MoWTi₂Si₄ (Pm), +1% biaxial strain in the (001) plane | DFT-PBE | lattice constant a: 4.910 Å | lattice constant b: 4.079 Å | lattice constant c: 5.903 Å | density: 6.854 g/cm³ | mean distance to the nearest neighbour: 2.545 Å | shortest distance from Mo to its first shell of neighbours: 2.555 Å
PbSi₄C₅ (R3m) | PBE+D3(BJ) | calculated band gap: 0.00 eV
wurtzite zinc(II) sulfide, +0.8% uniaxial strain along [11-20] | DFT-PBEsol | lowest optical phonon at the zone centre (negative if imaginary): 68.69 cm⁻¹
NaNb4O5F (P4/mmm), -1% biaxial strain in the (001) plane | DFT-PBEsol | density of states within about 0.4 eV of the Fermi level: 0.238 states/eV per atom | energy relative to the unstrained cell: 4.605 meV/atom | mean in-plane stress, positive in tension: -5.473 GPa